Relaxed structures from a DFT study of these cases:
- an N vacancy with added H near the interface of SiO2 on the polar faces of Al0.25Ga0.75N
- an N vacancy near the interface of SiO2 on the polar faces of Al0.25Ga0.75N

They can include metastable forms and reference structures, such as a clean host or a free molecule. Learned potentials proposed many of the starting structures, and made any amorphous part.

A periodic cell (Al20Ga59H7N74O73Si33, charge +1, net moment 1 μB), relaxed in r2SCAN:
266
Lattice="11.4786 0 0 -0.4415 11.4701 0 0.8757 -0.6175 24.9292" pbc="T T T"
N 2.279 8.863 0.434
N 8.469 7.206 0.511
N 4.601 11.084 0.571
N 9.377 4.184 0.672
N 6.219 4.924 0.73
N 3.273 5.747 0.705
N 0.133 6.473 0.687
N 5.404 7.958 0.672
N 1.01 3.424 0.829
N 10.733 9.588 0.831
N 7.763 10.348 0.833
N 1.856 0.442 0.855
N 10.352 1.159 0.915
N 7.199 1.933 0.851
N 4.108 2.728 0.938
Ga 8.005 5.43 1.242
Ga 1.895 7.058 1.24
Ga 10.27 7.739 1.219
Ga 4.072 9.322 1.191
Ga 6.77 0.113 1.32
Ga 3.723 0.877 1.278
Ga 11.129 4.727 1.314
Ga 7.192 8.543 1.297
Al 1.03 10.092 1.258
Al 0.571 1.687 1.434
Ga 8.989 2.419 1.378
Ga 2.76 4.008 1.403
Al 4.996 6.203 1.358
Al 9.465 10.882 1.414
Ga 5.885 3.202 1.477
N 8.005 5.482 3.233
N 1.947 7.049 3.239
N 10.248 7.754 3.202
N 7.128 8.519 3.248
N 4.08 9.261 3.207
N 1.076 10.018 3.183
N 6.748 0.128 3.282
N 3.7 0.894 3.268
N 0.604 1.685 3.303
N 8.947 2.444 3.329
N 2.781 4.038 3.342
N 11.145 4.726 3.266
N 4.979 6.256 3.265
N 9.42 10.83 3.292
N 5.881 3.247 3.394
Ga 1.922 0.363 3.842
Ga 0.141 6.516 3.846
Al 5.393 8.024 3.848
Ga 10.757 9.535 3.832
Ga 10.298 1.165 3.89
Ga 7.182 1.917 3.933
Ga 4.093 2.698 3.913
Ga 1.007 3.477 3.921
Ga 9.367 4.249 3.897
Al 6.289 5.015 3.902
Al 3.235 5.787 3.887
Ga 8.485 7.256 3.866
Al 2.356 8.795 3.855
Ga 7.633 10.308 3.878
Ga 4.546 11.056 3.88
N 1.904 0.377 5.803
N 10.289 1.16 5.831
N 6.288 5.02 5.807
N 3.203 5.801 5.8
N 0.162 6.49 5.83
N 8.484 7.284 5.825
N 5.376 8.068 5.773
N 2.376 8.78 5.795
N 10.741 9.548 5.789
N 7.586 10.347 5.842
N 7.161 1.893 5.879
N 4.084 2.706 5.864
N 0.972 3.491 5.861
N 9.417 4.264 5.852
N 4.567 11.053 5.867
Al 6.742 0.138 6.419
Ga 3.668 0.9 6.411
Ga 0.584 1.672 6.425
Ga 8.956 2.45 6.413
Ga 2.752 4.011 6.445
Al 11.158 4.741 6.431
Al 1.898 7.024 6.4
Ga 10.268 7.767 6.41
Al 4.107 9.301 6.423
Ga 1.023 10.062 6.414
Ga 9.394 10.827 6.383
Ga 5.864 3.237 6.466
Ga 8.046 5.502 6.49
Ga 4.974 6.289 6.495
Ga 7.141 8.544 6.465
N 6.749 0.174 8.327
N 8.957 2.443 8.338
N 11.163 4.714 8.324
N 1.901 7.011 8.311
N 9.384 10.823 8.322
N 3.634 0.96 8.386
N 0.619 1.629 8.378
N 5.83 3.28 8.439
N 2.786 3.978 8.397
N 10.228 7.783 8.359
N 7.089 8.521 8.445
N 4.14 9.302 8.373
N 1.018 10.118 8.404
N 7.996 5.478 8.452
N 5.017 6.296 8.511
Al 1.921 0.413 8.949
Ga 10.279 1.149 8.912
Al 4.086 2.731 8.934
Ga 0.093 6.51 8.927
Ga 2.349 8.791 8.909
Ga 7.617 10.323 8.938
Ga 4.548 11.143 8.901
Ga 7.192 1.977 8.965
Ga 1.008 3.437 9.018
Ga 9.394 4.22 8.991
Ga 10.679 9.555 8.954
Al 6.288 5.005 9.134
Ga 3.227 5.749 9.057
Ga 8.471 7.267 9.071
Al 5.378 8.058 9.148
N 10.293 1.151 10.817
N 4.09 2.88 10.791
N 1.981 0.348 10.889
N 7.273 1.995 10.92
N 9.417 4.153 10.91
N 11.569 6.525 10.852
N 2.263 8.725 10.876
N 7.625 10.331 10.863
N 0.982 3.33 10.977
N 8.475 7.265 11.014
N 10.649 9.565 10.954
N 6.304 4.982 11.121
N 3.15 5.809 11.071
N 5.293 8.095 11.141
H 3.779 2.074 11.327
Al 1.773 6.987 11.32
Ga 0.94 10.046 11.251
Ga 3.86 -0.015 11.451
Ga 6.923 0.254 11.511
Al 0.557 1.544 11.514
Al 9.053 2.424 11.516
Ga 11.173 4.702 11.511
Ga 9.373 10.884 11.489
Ga 5.845 3.145 11.618
Ga 7.167 8.561 11.646
Ga 2.687 3.99 11.701
Ga 8.158 5.446 11.691
Ga 10.24 7.748 11.728
Ga 4.958 6.212 11.863
Al 3.805 8.934 11.967
O 11.665 0.844 13.075
O 5.335 2.125 13.066
O 6.755 -0.249 13.195
O 9.309 2.13 13.204
H 2.812 3.78 13.199
O 11.456 5.192 13.236
H 10.493 7.918 13.23
O 8.779 5.304 13.383
O 2.848 8.712 13.405
O 7.537 8.857 13.405
O 4.941 6.3 13.692
O 8.97 11.053 13.657
Si 10.279 1.051 13.907
Si 7.419 10.34 13.992
Si 10.168 5.236 14.21
Si 5.347 2.327 14.675
O 6.476 3.479 14.937
O 4.203 10.221 14.933
Si 3.108 9.029 14.999
O 3.836 2.692 15.121
O 10.286 3.943 15.17
O 3.112 5.197 15.247
Si 4.337 6.279 15.203
O 10.199 6.505 15.242
O 10.704 1.406 15.415
O 6.84 10.392 15.498
O 5.761 1.049 15.559
O 1.275 3.175 15.635
O 3.696 7.697 15.632
Si 2.797 3.71 15.82
O 1.804 9.432 15.859
Si 5.331 10.941 15.857
Si 11.19 2.883 15.963
O 7.97 5.399 16.059
Si 7.308 3.911 16.257
O 5.405 6.104 16.421
Si 9.08 6.561 16.401
O 8.632 8.128 16.585
O 10.856 9.6 16.697
O 8.365 2.793 16.754
Si 0.906 9.352 17.215
O 3.107 3.744 17.384
Si 9.422 9.291 17.408
O 4.915 10.595 17.368
O 10.823 2.935 17.547
O 6.245 3.967 17.491
O 8.506 10.608 17.667
Si 5.81 5.48 17.876
O 9.66 6.138 17.854
O 1.032 7.928 18.01
Si 9.288 2.803 18.104
O 1.38 10.54 18.234
O 7.106 6.1 18.671
Si 3.183 4.56 18.76
O 4.526 5.476 18.842
Si 5.378 -0.41 18.922
O 9.105 1.438 18.927
O 1.91 5.542 18.895
O 9.848 8.817 18.901
Si 8.475 -0.041 19.011
Si 8.645 5.638 19.022
O 4.441 0.903 19.107
O 8.837 4.025 19.079
O 6.893 0.046 19.196
Si 1.463 7.036 19.311
Si 1.633 -0.42 19.775
O 3.269 3.388 19.844
O 4.468 9.776 19.812
O 2.064 1.114 20.033
O 2.738 7.757 19.995
Si 3.531 1.824 20.103
Si 9.936 9.758 20.226
O 11.13 10.838 20.184
O 8.59 10.636 20.317
O 9.094 6.326 20.405
O 11.733 6.821 20.395
Si 3.297 9.095 20.709
O 2.086 10.164 20.785
Si 10.328 7.06 21.148
O 10.13 8.651 21.365
O 4.326 1.898 21.504
O 5.785 -0.236 22.072
O 3.655 8.693 22.252
Si 5.246 1.176 22.59
O 10.205 6.468 22.69
O 6.166 8.652 23.134
O 5.333 4.193 23.225
O 1.548 7.336 23.228
O 11.503 4.239 23.281
O 2.739 4.737 23.328
O 10.159 1.92 23.385
O 6.442 1.955 23.367
O 8.775 4.125 23.362
O 7.415 6.272 23.394
O 1.538 0.908 23.484
O 4.689 6.625 23.52
Si 2.685 8.408 23.537
Ga 6.009 10.385 23.503
O 8.192 -0.539 23.565
O 8.738 8.348 23.559
O 10.328 10.369 23.607
O 4.128 0.662 23.735
Ga 7.011 3.742 23.704
Ga 1.163 5.594 23.652
Si 8.968 6.766 23.701
O 1.983 9.888 23.664
Si 10.196 3.47 23.78
Si 4.192 5.099 23.827
Si 6.156 7.253 23.818
Ga 11.271 0.613 23.855
Si 2.704 -0.031 24.021
Si 8.854 9.878 23.987
H 1.913 2.8 24.732
H 11.553 9.06 24.738
H 8.036 1.29 24.754
H 5.077 2.16 24.854

A periodic cell (Al20Ga59H7N74O73Si33), relaxed in r2SCAN:
266
Lattice="11.4786 0 0 -0.4415 11.4701 0 0.8757 -0.6175 24.9292" pbc="T T T"
N 2.273 8.832 0.417
N 8.465 7.175 0.486
N 9.372 4.151 0.648
N 4.591 11.048 0.553
N 6.215 4.887 0.714
N 3.27 5.709 0.684
N 0.132 6.438 0.663
N 5.397 7.919 0.653
N 1.843 0.402 0.837
N 7.191 1.896 0.832
N 1.006 3.385 0.815
N 10.728 9.551 0.81
N 7.749 10.312 0.808
N 10.346 1.13 0.901
N 4.1 2.69 0.925
Ga 8 5.396 1.229
Ga 1.893 7.02 1.231
Ga 10.266 7.701 1.203
Ga 4.066 9.285 1.184
Ga 6.759 0.077 1.313
Ga 3.71 0.84 1.272
Ga 11.126 4.69 1.3
Al 4.99 6.164 1.348
Ga 7.184 8.507 1.283
Al 1.023 10.055 1.253
Al 0.566 1.649 1.431
Ga 8.977 2.386 1.365
Ga 2.756 3.969 1.396
Al 9.455 10.846 1.388
Ga 5.876 3.162 1.468
N 3.689 0.845 3.247
N 11.136 4.68 3.246
N 7.993 5.435 3.212
N 1.941 6.999 3.222
N 10.24 7.706 3.177
N 7.117 8.473 3.225
N 4.071 9.214 3.185
N 1.069 9.971 3.171
N 6.734 0.083 3.262
N 0.596 1.637 3.294
N 8.931 2.401 3.306
N 2.775 3.988 3.329
N 4.969 6.207 3.251
N 9.407 10.784 3.261
N 5.866 3.199 3.379
Ga 0.133 6.469 3.838
Ga 8.474 7.209 3.849
Al 5.381 7.976 3.838
Al 2.35 8.744 3.848
Ga 10.742 9.489 3.812
Ga 1.919 0.318 3.85
Ga 10.282 1.118 3.871
Ga 7.166 1.871 3.929
Ga 4.083 2.641 3.921
Ga 1.001 3.433 3.915
Ga 9.357 4.202 3.884
Al 6.277 4.962 3.898
Al 3.226 5.732 3.887
Ga 7.62 10.265 3.863
Ga 4.532 11.011 3.878
N 1.902 0.324 5.804
N 10.264 1.108 5.8
N 0.963 3.444 5.845
N 9.404 4.21 5.829
N 6.273 4.955 5.795
N 3.19 5.73 5.795
N 0.151 6.437 5.814
N 8.472 7.225 5.797
N 5.361 8.013 5.752
N 2.37 8.717 5.778
N 10.722 9.493 5.757
N 7.57 10.293 5.814
N 4.552 10.995 5.84
N 7.139 1.839 5.863
N 4.068 2.627 5.861
Al 6.716 0.079 6.421
Ga 0.56 1.622 6.397
Ga 8.93 2.396 6.402
Al 11.142 4.685 6.42
Al 1.891 6.962 6.398
Ga 10.252 7.715 6.392
Ga 7.128 8.488 6.441
Al 4.101 9.255 6.433
Ga 1.007 9.997 6.387
Ga 9.376 10.776 6.363
Ga 3.677 0.823 6.477
Ga 5.836 3.172 6.487
Ga 2.751 3.93 6.465
Ga 8.032 5.444 6.477
Ga 4.962 6.231 6.483
N 6.729 0.104 8.295
N 0.573 1.58 8.327
N 8.927 2.394 8.318
N 11.137 4.657 8.306
N 1.893 6.941 8.31
N 10.208 7.725 8.334
N 9.371 10.767 8.292
N 3.634 0.845 8.443
N 2.781 3.877 8.415
N 7.981 5.42 8.428
N 7.08 8.454 8.404
N 4.133 9.238 8.358
N 0.989 10.036 8.354
N 5.795 3.209 8.45
N 5.005 6.229 8.483
Al 1.871 0.344 8.871
Ga 10.239 1.096 8.892
Ga 0.07 6.451 8.902
Ga 2.346 8.744 8.875
Ga 10.656 9.499 8.938
Ga 7.598 10.264 8.906
Ga 7.166 1.896 8.961
Ga 0.982 3.374 9
Ga 9.368 4.16 8.991
Ga 3.229 5.655 9.045
Al 4.066 2.612 9.063
Al 6.273 4.942 9.114
Ga 8.452 7.21 9.054
Al 5.369 7.996 9.108
Ga 4.572 11.05 9.14
N 1.661 0.295 10.748
N 10.181 1.113 10.797
N 11.561 6.482 10.823
N 7.601 10.256 10.818
N 7.2 1.875 10.905
N 4.074 2.67 10.908
N 0.938 3.287 10.949
N 9.379 4.096 10.913
N 2.267 8.697 10.859
N 10.613 9.519 10.933
N 8.467 7.215 10.995
N 6.304 4.961 11.088
N 3.147 5.716 11.051
N 5.293 8.042 11.09
H 2.563 0.533 11.175
Al 1.791 6.926 11.214
Ga 0.915 9.978 11.225
Ga 6.596 0.03 11.284
Al 0.405 1.541 11.465
Al 8.934 2.354 11.507
Ga 5.836 3.115 11.508
Ga 11.152 4.658 11.498
Ga 9.298 10.84 11.457
Ga 7.164 8.52 11.613
Ga 2.711 3.832 11.665
Ga 8.145 5.409 11.685
Ga 10.23 7.711 11.693
Ga 4.938 6.184 11.818
Al 3.872 9.082 11.781
Ga 3.968 1.177 12.526
O 6.7 -0.216 13.088
O 11.634 0.929 13.074
O 9.267 2.195 13.208
O 5.43 2.307 13.2
H 2.673 3.749 13.199
O 11.443 5.184 13.215
H 10.492 7.886 13.193
O 3.052 9.13 13.306
O 8.772 5.358 13.392
O 7.496 8.901 13.373
O 8.945 11.104 13.589
O 4.967 6.248 13.655
Si 10.243 1.111 13.885
Si 7.379 10.415 13.891
Si 10.17 5.287 14.195
Si 5.455 2.499 14.816
Si 3.206 9.238 14.93
O 6.567 3.653 14.994
O 4.235 10.46 15.101
O 3.92 2.822 15.205
O 10.294 4.024 15.203
Si 4.361 6.368 15.15
O 10.245 6.577 15.217
O 3.106 5.315 15.277
O 10.683 1.476 15.401
O 3.775 7.84 15.439
O 6.915 10.526 15.438
O 1.305 3.233 15.628
O 5.898 1.219 15.678
Si 2.807 3.82 15.835
O 1.857 9.496 15.804
Si 5.903 -0.376 15.927
Si 11.209 2.94 15.946
O 8.024 5.544 16.108
Si 7.39 4.056 16.316
O 5.404 6.229 16.408
Si 9.162 6.691 16.4
O 8.727 8.261 16.581
O 10.935 9.737 16.729
O 8.41 2.908 16.81
Si 0.995 9.424 17.182
O 3.095 3.851 17.406
Si 9.497 9.42 17.429
O 5.171 10.692 17.45
O 10.881 3.002 17.546
O 6.293 4.11 17.521
O 8.567 10.726 17.725
Si 5.843 5.628 17.862
O 9.726 6.273 17.864
O 1.082 7.984 17.968
Si 9.359 2.915 18.137
O 1.523 10.575 18.224
O 7.147 6.244 18.656
Si 3.244 4.659 18.778
O 4.56 5.614 18.832
O 9.913 8.915 18.916
Si 5.519 -0.343 19.002
O 9.178 1.564 18.985
O 1.962 5.62 18.956
Si 8.687 5.773 19.012
Si 8.577 0.074 19.088
O 4.547 0.953 19.14
O 8.907 4.162 19.085
Si 1.493 7.124 19.301
O 7.006 0.146 19.363
Si 1.759 -0.334 19.744
O 3.423 3.476 19.844
O 4.584 9.806 19.829
O 2.133 1.226 19.937
O 2.739 7.895 19.98
Si 3.613 1.898 20.091
Si 10.05 9.837 20.248
O 11.27 10.882 20.174
O 9.105 6.461 20.403
O 11.754 6.893 20.369
O 8.74 10.758 20.375
Si 3.376 9.182 20.722
O 2.247 10.338 20.799
Si 10.367 7.133 21.155
O 10.224 8.727 21.388
O 4.331 1.917 21.531
O 5.774 -0.251 22.073
O 3.681 8.709 22.255
Si 5.239 1.159 22.601
O 10.229 6.483 22.672
O 6.172 8.623 23.12
O 5.344 4.179 23.198
O 1.581 7.297 23.187
O 8.776 4.105 23.335
O 11.496 4.224 23.254
O 2.744 4.698 23.303
O 6.44 1.93 23.376
O 10.163 1.9 23.352
O 7.419 6.249 23.37
O 8.18 -0.568 23.535
O 1.531 0.875 23.458
O 4.684 6.599 23.498
O 8.74 8.326 23.521
Si 2.695 8.384 23.524
Ga 5.997 10.354 23.501
Ga 1.172 5.563 23.637
O 1.966 9.853 23.64
O 10.318 10.352 23.608
O 4.114 0.632 23.728
Ga 7.014 3.72 23.7
Si 8.973 6.746 23.678
Ga 11.265 0.595 23.85
Si 10.195 3.448 23.76
Si 4.194 5.069 23.809
Si 6.154 7.222 23.802
Si 2.69 -0.067 24.005
Si 8.842 9.853 23.967
H 8.021 1.252 24.735
H 1.911 2.755 24.718
H 11.555 9.023 24.718
H 5.073 2.124 24.842

A periodic cell (Al20Ga59H7N74O73Si33, charge -1, net moment 1 μB), relaxed in r2SCAN:
266
Lattice="11.4786 0 0 -0.4415 11.4701 0 0.8757 -0.6175 24.9292" pbc="T T T"
N 2.321 8.819 0.432
N 8.503 7.151 0.494
N 4.64 11.048 0.561
N 9.428 4.137 0.657
N 6.259 4.874 0.724
N 3.314 5.696 0.699
N 0.181 6.426 0.68
N 5.432 7.918 0.668
N 1.903 0.404 0.841
N 7.249 1.889 0.839
N 1.057 3.374 0.824
N 10.774 9.541 0.824
N 7.802 10.318 0.84
N 10.4 1.115 0.904
N 4.153 2.673 0.92
Ga 8.051 5.377 1.242
Ga 10.315 7.69 1.22
Ga 4.112 9.286 1.205
Ga 6.806 0.073 1.333
Ga 3.763 0.829 1.295
Ga 11.18 4.68 1.321
Ga 1.941 7.013 1.253
Ga 7.234 8.502 1.296
Al 1.075 10.051 1.258
Al 0.62 1.638 1.442
Ga 9.039 2.373 1.384
Ga 2.81 3.951 1.408
Al 5.039 6.155 1.358
Al 9.513 10.837 1.417
Ga 5.928 3.148 1.474
N 8.069 5.422 3.219
N 2.007 6.993 3.233
N 10.314 7.699 3.191
N 7.192 8.461 3.237
N 4.14 9.207 3.198
N 1.139 9.964 3.174
N 6.805 0.071 3.276
N 3.758 0.832 3.26
N 0.664 1.624 3.301
N 9.012 2.385 3.322
N 2.842 3.974 3.337
N 11.208 4.67 3.262
N 5.038 6.197 3.255
N 9.488 10.775 3.284
N 5.937 3.183 3.381
Al 5.455 7.968 3.848
Ga 10.824 9.48 3.846
Ga 1.986 0.305 3.872
Ga 10.363 1.103 3.912
Ga 7.245 1.858 3.941
Ga 4.152 2.627 3.935
Ga 1.067 3.414 3.936
Ga 9.432 4.189 3.908
Al 6.353 4.95 3.896
Al 3.293 5.724 3.892
Ga 0.203 6.46 3.865
Ga 8.555 7.197 3.868
Al 2.418 8.741 3.868
Ga 7.702 10.256 3.883
Ga 4.605 11.001 3.901
N 1.989 0.311 5.813
N 10.369 1.091 5.838
N 9.495 4.195 5.847
N 6.372 4.941 5.781
N 3.267 5.727 5.788
N 0.241 6.427 5.834
N 8.582 7.213 5.811
N 5.457 8.001 5.753
N 2.455 8.715 5.788
N 10.83 9.485 5.787
N 7.679 10.286 5.826
N 7.238 1.823 5.866
N 4.151 2.614 5.868
N 1.037 3.42 5.861
N 4.646 10.981 5.854
Al 6.817 0.063 6.434
Ga 9.03 2.378 6.431
Al 11.233 4.676 6.449
Al 1.98 6.966 6.422
Ga 10.359 7.718 6.446
Ga 7.235 8.48 6.439
Al 4.189 9.237 6.447
Ga 9.488 10.755 6.422
Ga 3.754 0.799 6.497
Ga 0.668 1.595 6.465
Ga 5.933 3.159 6.469
Ga 2.823 3.928 6.454
Ga 8.125 5.435 6.493
Ga 5.051 6.208 6.463
Ga 1.11 9.999 6.458
N 6.856 0.088 8.299
N 9.038 2.373 8.342
N 11.239 4.651 8.332
N 1.995 6.952 8.324
N 9.514 10.739 8.349
N 3.742 0.824 8.447
N 0.707 1.546 8.399
N 5.9 3.19 8.413
N 2.855 3.881 8.385
N 8.083 5.411 8.44
N 5.108 6.183 8.431
N 10.346 7.741 8.386
N 7.219 8.446 8.382
N 4.248 9.199 8.359
N 1.132 10.05 8.412
Ga 10.36 1.078 8.947
Ga 7.726 10.25 8.934
Ga 7.263 1.886 8.969
Al 4.156 2.622 8.956
Ga 1.075 3.357 9.042
Ga 9.47 4.146 9.01
Ga 3.324 5.653 9.022
Ga 0.19 6.444 8.952
Al 5.52 7.934 9.038
Ga 2.453 8.748 8.967
Al 2.007 0.322 9.07
Al 6.366 4.908 9.106
Ga 8.583 7.209 9.068
Ga 10.845 9.51 9.081
Ga 4.701 11.02 9.125
N 10.301 1.102 10.846
N 4.1 2.68 10.783
N 7.729 10.251 10.847
N 7.273 1.884 10.901
N 9.469 4.082 10.923
N 0.23 6.477 10.876
N 5.518 7.908 10.949
N 2.471 8.692 10.94
N 1.947 0.339 10.971
N 1.009 3.281 10.987
N 3.252 5.691 11.002
N 8.611 7.206 11
N 6.367 4.884 11.064
N 10.863 9.549 11.058
Al 1.948 6.949 11.234
Ga 6.73 0.054 11.327
Al 9.019 2.338 11.526
Ga 11.234 4.658 11.534
Al 4.21 9.1 11.501
Ga 9.46 10.804 11.475
Ga 3.777 0.947 11.628
Al 0.547 1.498 11.558
Ga 5.852 3.047 11.558
Ga 2.783 3.85 11.646
Ga 8.2 5.389 11.637
Ga 7.296 8.496 11.614
Ga 10.382 7.729 11.728
Ga 5.036 6.143 11.766
Ga 1.192 10.041 11.753
H 4.472 9.869 12.806
O 6.856 -0.044 13.11
O 5.177 2.217 13.091
O 11.626 0.918 13.163
O 9.268 2.156 13.229
H 2.767 3.804 13.17
H 10.511 7.83 13.246
O 11.366 5.155 13.272
O 8.673 5.327 13.377
O 7.47 8.929 13.381
O 1.717 9.749 13.482
O 4.94 6.15 13.601
O 8.952 11.072 13.805
Si 7.351 10.431 13.948
Si 10.219 1.082 13.958
Si 10.057 5.293 14.193
O 3.301 7.897 14.577
Si 5.219 2.456 14.68
Si 2.681 9.401 14.718
O 6.379 3.598 14.829
Si 4.085 6.514 14.927
O 3.918 10.448 14.862
O 3.734 2.888 15.176
O 10.102 4.062 15.236
O 2.916 5.392 15.198
O 10.084 6.605 15.192
O 6.619 10.439 15.409
O 10.595 1.517 15.477
O 5.62 1.171 15.573
O 1.12 3.33 15.663
Si 2.641 3.903 15.794
Si 5.13 11.035 15.756
O 7.734 5.697 15.939
Si 11.035 3.008 15.994
Si 7.106 4.193 16.13
O 1.874 9.444 16.116
O 4.983 6.659 16.327
Si 8.94 6.758 16.306
O 8.593 8.348 16.519
O 10.847 9.754 16.718
O 8.106 3.094 16.762
O 5.909 4.37 17.218
Si 0.847 9.415 17.327
O 4.758 10.635 17.282
O 2.895 3.966 17.372
Si 9.384 9.488 17.369
O 10.599 3.103 17.574
O 8.475 10.816 17.603
Si 5.527 5.874 17.676
O 9.436 6.293 17.782
Si 9.044 3.037 18.084
O 0.874 7.948 18.053
O 1.291 10.559 18.411
O 6.865 6.388 18.508
O 4.326 5.745 18.75
Si 5.258 -0.391 18.827
Si 3.081 4.7 18.77
Si 8.359 0.12 18.94
O 8.819 1.66 18.884
Si 8.373 5.865 18.931
O 9.778 9.028 18.883
O 4.351 0.943 19.047
O 6.779 0.03 19.118
O 8.554 4.251 19.064
O 1.769 5.587 19.097
Si 1.294 7.105 19.377
O 4.353 9.807 19.749
O 3.354 3.477 19.786
Si 1.588 -0.314 19.915
O 2.026 1.238 20.077
Si 3.524 1.9 20.074
O 2.525 7.894 20.061
Si 9.837 9.922 20.241
O 8.822 6.549 20.321
O 8.54 10.87 20.261
O 11.508 6.931 20.383
O 11.096 10.928 20.371
Si 3.224 9.182 20.737
O 2.107 10.34 20.932
Si 10.095 7.176 21.098
O 9.895 8.766 21.353
O 4.367 1.908 21.455
O 5.81 -0.264 22.049
O 3.665 8.698 22.236
Si 5.26 1.153 22.548
O 10.078 6.471 22.584
O 6.154 8.622 23.133
O 5.368 4.18 23.206
O 11.489 4.276 23.247
O 1.596 7.292 23.215
O 6.457 1.926 23.334
O 2.77 4.674 23.323
O 10.228 1.899 23.352
O 8.797 4.082 23.36
O 7.393 6.227 23.393
O 8.218 -0.581 23.547
O 1.564 0.853 23.463
O 4.678 6.6 23.519
Si 2.729 8.366 23.54
Ga 6.027 10.364 23.496
O 8.703 8.307 23.611
O 10.348 10.322 23.611
O 4.14 0.637 23.685
Ga 7.034 3.703 23.705
Ga 1.21 5.558 23.655
Si 8.942 6.722 23.702
O 2.005 9.835 23.689
Si 10.23 3.445 23.77
Si 4.218 5.059 23.828
Si 6.151 7.226 23.823
Ga 11.301 0.569 23.855
Si 2.734 -0.074 24.009
Si 8.874 9.842 24
H 8.089 1.24 24.743
H 1.964 2.746 24.728
H 11.598 9.014 24.732
H 5.12 2.093 24.836
